* GaZrMg₂ (P4/mmm, tetragonal): DFT (r2SCAN) electrons per atom (filled shells, Zr 4d) 3.6, band centre from the Fermi level (filled shells, Zr 4d) -1.53 eV, electrons per atom (filled shells, Ga 4s) 1.4, band centre from the Fermi level (filled shells, Ga 4s) -6.40 eV, electrons per atom (filled shells, Ga 4p) 3.0, band centre from the Fermi level (filled shells, Ga 4p) -2.33 eV
* Sr2Ni4BiSb3 (P-4m2): DFT (r2SCAN) electrons per atom (filled shells, Ni 3d) 9.0, band centre from the Fermi level (filled shells, Ni 3d) -1.66 eV, electrons per atom (filled shells, Bi 6s) 1.8, band centre from the Fermi level (filled shells, Bi 6s) -11.41 eV, electrons per atom (filled shells, Bi 6p) 3.6, band centre from the Fermi level (filled shells, Bi 6p) -3.63 eV
* C₁₅H₁₆BrNO₅ (P1̄, triclinic): r2SCAN+rVV10 electrons per atom (filled shells, C 2p) 2.7, band centre from the valence band top (filled shells, C 2p) -4.97 eV, electrons per atom (filled shells, H 1s) 0.7, band centre from the valence band top (filled shells, H 1s) -5.45 eV, electrons per atom (filled shells, O 2p) 4.4, band centre from the valence band top (filled shells, O 2p) -4.09 eV
* C₁₂H₂₅NO₁₃ (P1, triclinic): r2SCAN+rVV10 electrons per atom (filled shells, N 2p) 4.1, band centre from the valence band top (filled shells, N 2p) -5.31 eV
* LaVFe11 (Imm2): DFT (r2SCAN) electrons per atom (filled shells, Fe 3d) 6.7, band centre from the Fermi level (filled shells, Fe 3d) -2.52 eV
* Cu2MnGeTe2S2 (Fmm2): DFT (r2SCAN) electrons per atom (filled shells, Cu 3d) 9.8, band centre from the valence band top (filled shells, Cu 3d) -2.33 eV, electrons per atom (filled shells, Mn 3d) 5.4, band centre from the valence band top (filled shells, Mn 3d) -3.59 eV, electrons per atom (filled shells, Ge 4s) 1.4, band centre from the valence band top (filled shells, Ge 4s) -10.18 eV
* AlSbSeCl₄ (I4̄, tetragonal): r2SCAN+rVV10 electrons per atom (filled shells, Cl 3p) 5.5, band centre from the valence band top (filled shells, Cl 3p) -2.12 eV
* USrCsBr₆ (P3̄1c, trigonal): r2SCAN+U electrons per atom (filled shells, Cs 5p) 6.0, band centre from the valence band top (filled shells, Cs 5p) -8.71 eV, electrons per atom (filled shells, U 6d) 1.7, electrons per atom (filled shells, U 5f) 3.2, band centre from the valence band top (filled shells, U 5f) -0.06 eV, electrons per atom (filled shells, Br 4p) 5.5
* Pd₁₂Ti₃Mg (P4/mmm, tetragonal): DFT (r2SCAN) electrons per atom (filled shells, Ti 3d) 2.6, band centre from the Fermi level (filled shells, Ti 3d) -2.52 eV, electrons per atom (filled shells, Pd 4d) 9.3, band centre from the Fermi level (filled shells, Pd 4d) -2.98 eV
* C₈H₈Cl₂O₄S (P1̄, triclinic): r2SCAN+rVV10 electrons per atom (filled shells, C 2p) 2.5, band centre from the valence band top (filled shells, C 2p) -5.43 eV, electrons per atom (filled shells, H 1s) 0.6, band centre from the valence band top (filled shells, H 1s) -5.56 eV, electrons per atom (filled shells, O 2p) 4.5, band centre from the valence band top (filled shells, O 2p) -4.17 eV
* NiAs-type ZrTe (P6₃/mmc, hexagonal): DFT (r2SCAN) electrons per atom (filled shells, Zr 4d) 3.3, band centre from the Fermi level (filled shells, Zr 4d) -2.52 eV, electrons per atom (filled shells, Te 5s) 1.6, band centre from the Fermi level (filled shells, Te 5s) -12.71 eV, electrons per atom (filled shells, Te 5p) 4.3, band centre from the Fermi level (filled shells, Te 5p) -4.52 eV
* Y₈NTe₃S₃ (R3̄m, rhombohedral): r2SCAN+rVV10 electrons per atom (filled shells, Y 4d) 2.0, band centre from the Fermi level (filled shells, Y 4d) -2.71 eV, electrons per atom (filled shells, N 2p) 4.1, band centre from the Fermi level (filled shells, N 2p) -4.01 eV, electrons per atom (filled shells, Te 5s) 1.6, band centre from the Fermi level (filled shells, Te 5s) -12.51 eV
* C₂H₆AlF₄N₅ (Fdd2, orthorhombic): r2SCAN+rVV10 electrons per atom (filled shells, H 1s) 0.4, band centre from the valence band top (filled shells, H 1s) -8.49 eV, electrons per atom (filled shells, F 2p) 5.7, band centre from the valence band top (filled shells, F 2p) -5.09 eV
* In₃Y₅ (P6₃/mcm, hexagonal): DFT (r2SCAN) electrons per atom (filled shells, Y 4d) 1.9, band centre from the Fermi level (filled shells, Y 4d) -1.14 eV, electrons per atom (filled shells, In 5s) 1.2, band centre from the Fermi level (filled shells, In 5s) -5.34 eV, electrons per atom (filled shells, In 5p) 2.6, band centre from the Fermi level (filled shells, In 5p) -1.25 eV
* UCaRb₂Se₄ (P2/m, monoclinic): r2SCAN+rVV10 electrons per atom (filled shells, Rb 4p) 6.0, band centre from the valence band top (filled shells, Rb 4p) -11.43 eV, electrons per atom (filled shells, U 6d) 2.3, electrons per atom (filled shells, U 5f) 2.9, band centre from the valence band top (filled shells, U 5f) -0.92 eV, electrons per atom (filled shells, Se 4p) 4.9
* C4H4Li2O6 (Cc): r2SCAN+rVV10 electrons per atom (filled shells, H 1s) 0.5, band centre from the valence band top (filled shells, H 1s) -5.68 eV, electrons per atom (filled shells, C 2p) 2.2, band centre from the valence band top (filled shells, C 2p) -5.57 eV, electrons per atom (filled shells, O 2p) 4.8, band centre from the valence band top (filled shells, O 2p) -3.19 eV